Computed values

formula	space group	system	method	result
HfZrTiRuN4	P2/m	+4.5% biaxial strain in the (001) plane	PET-OMAD-S (machine-learned potential)	elastic strain energy 43.94 meV/atom; mean in-plane stress (negative in compression) 13.87 GPa
Al2PAs	Pmn21	-1.2% uniaxial strain along [010]	GFN1-xTB (tight binding)	elastic strain energy 0.884 meV/atom; σ (uniaxial, tension positive) -1.094 GPa
W3MoCu2Al10	P4/mmm	+1% biaxial strain in the (001) plane	PBEsol	elastic strain energy 3.267 meV/atom; mean in-plane stress (negative in compression) 3.644 GPa
TiAl7	Fm-3m	-1% biaxial strain in the (001) plane	PET-OMat-S (machine-learned potential)	elastic strain energy 1.560 meV/atom; mean in-plane stress (negative in compression) -1.522 GPa
Ga4BPAs4	Imm2	-1% biaxial strain in the (100) plane	PBEsol	elastic strain energy 2.294 meV/atom; mean in-plane stress (negative in compression) -1.825 GPa
ZnHg4Se2Te3	I-4m2	+1% biaxial strain in the (001) plane, other dimensions held	SOGGA	elastic strain energy 1.836 meV/atom; mean in-plane stress (negative in compression) 0.985 GPa
TaTiIr10	Pmmm	-1% biaxial strain in the (001) plane	PET-OMat-S (machine-learned potential)	elastic strain energy 4.805 meV/atom; mean in-plane stress (negative in compression) -5.279 GPa
stannite copper cadmium germanium selenide	-	-4.5% biaxial strain in the (100) plane, other dimensions held	PET-OMat-S+D3(BJ) (machine-learned potential)	elastic strain energy 42.74 meV/atom; mean in-plane stress (negative in compression) -7.309 GPa
indium mononitride	P4_2/mnm	-1% biaxial strain in the (001) plane	PBEsol	elastic strain energy 1.851 meV/atom; mean in-plane stress (negative in compression) -1.588 GPa
C18H4Cl4As4S4	P-1	+3% uniaxial strain along [001]	rVV10	elastic strain energy 1.279 meV/atom; σ (uniaxial, tension positive) 0.940 GPa
In2AlP2As	P3m1	+0.8% biaxial strain in the (0001) plane	GFN1-xTB (tight binding)	elastic strain energy 1.088 meV/atom; mean in-plane stress (negative in compression) 0.865 GPa
monoclinic copper germanium sulphide	-	+3.38% shear strain between [001] and [010]	SevenNet-0 (machine-learned potential)	elastic strain energy 1.496 meV/atom; shear component of the stress tensor 0.756 GPa
UCoGa	P-62m	+2.4% biaxial strain in the (0001) plane	MACE-MPA-0 (machine-learned potential)	elastic strain energy 7.317 meV/atom; mean in-plane stress (negative in compression) 2.824 GPa
chalcopyrite cadmium tin diarsenide	I-42d	+3% biaxial strain in the (001) plane, other dimensions held	sX-LDA	elastic strain energy 18.45 meV/atom; mean in-plane stress (negative in compression) 3.429 GPa
Ge2Si11C	Imm2	+2.4% biaxial strain in the (100) plane, other dimensions held	MACE-MPA-0 (machine-learned potential)	elastic strain energy 13.52 meV/atom; mean in-plane stress (negative in compression) 4.454 GPa
tetragonal SrSnO3	I4/mcm	+3% biaxial strain in the (001) plane	SevenNet-0 (machine-learned potential)	elastic strain energy 17.80 meV/atom; mean in-plane stress (negative in compression) 6.665 GPa
Cu2ZnGeTe4	Ama2	+0.75% uniaxial strain along [010]	SG4	elastic strain energy 0.280 meV/atom; σ (uniaxial, tension positive) 0.444 GPa
Cs3RbOI2	Immm	+2% biaxial strain in the (001) plane, other dimensions held	PBEsol	elastic strain energy 2.827 meV/atom; mean in-plane stress (negative in compression) 0.508 GPa
NbMoIr6	P-6m2	+2.4% uniaxial strain along [1-100], other dimensions held	PBEsol	elastic strain energy 15.45 meV/atom; σ (uniaxial, tension positive) 14.06 GPa
NbGe	Immm	-1.5% uniaxial strain along [100]	PET-MAD-S 1.6 (machine-learned potential)	elastic strain energy 0.960 meV/atom; σ (uniaxial, tension positive) -1.107 GPa
SnBiSe3	R-3	-0.8% biaxial strain in the (0001) plane	rev-vdW-DF2	elastic strain energy 0.897 meV/atom; mean in-plane stress (negative in compression) -0.592 GPa
ScTi2Cr3	P4/mmm	+2.4% biaxial strain in the (001) plane	SevenNet-l3i5 (machine-learned potential)	elastic strain energy 9.178 meV/atom; mean in-plane stress (negative in compression) 3.946 GPa
La2Y3LuO9	P3m1	-1.6% biaxial strain in the (10-10) plane	r2SCAN	elastic strain energy 2.539 meV/atom; mean in-plane stress (negative in compression) -1.654 GPa
SnPdTe3Se	P3m1	-0.75% biaxial strain in the (0001) plane	MACE-MPA-0 (machine-learned potential)	elastic strain energy 0.655 meV/atom; mean in-plane stress (negative in compression) -0.532 GPa